{"formula": "gaseous TeH(OtBu)", "case": "name: (tert-butoxo)hydridotellurium", "xc": "G0W0@ωB97X-D3(BJ)//ωB97X-D3(BJ)", "remark": "not checked against measurements", "vertical ionization energy from occupied level 2 (counted from the HOMO, degenerate levels as one) [eV]": 10.1, "vertical ionization energy from occupied level 3 (counted from the HOMO, degenerate levels as one) [eV]": 11.0, "vertical ionization energy from occupied level 4 (counted from the HOMO, degenerate levels as one) [eV]": 12.1, "vertical ionization energy from occupied level 5 (counted from the HOMO, degenerate levels as one) [eV]": 12.7, "vertical ionization energy from occupied level 6 (counted from the HOMO, degenerate levels as one) [eV]": 13.3, "vertical ionization energy from occupied level 7 (counted from the HOMO, degenerate levels as one) [eV]": 13.4}
{"formula": "gaseous SnCl(NH2)", "case": "name: amidochlorotin", "xc": "G0W0@ωB97X-D3(BJ)//ωB97X-D3(BJ)", "remark": "not checked against measurements", "vertical ionization energy from occupied level 2 (counted from the HOMO, degenerate levels as one) [eV]": 10.0, "vertical ionization energy from occupied level 3 (counted from the HOMO, degenerate levels as one) [eV]": 11.3, "vertical ionization energy from occupied level 4 (counted from the HOMO, degenerate levels as one) [eV]": 12.7, "vertical ionization energy from occupied level 5 (counted from the HOMO, degenerate levels as one) [eV]": 16.3, "vertical ionization energy from occupied level 6 (counted from the HOMO, degenerate levels as one) [eV]": 24.0, "vertical ionization energy from occupied level 7 (counted from the HOMO, degenerate levels as one) [eV]": 26.2}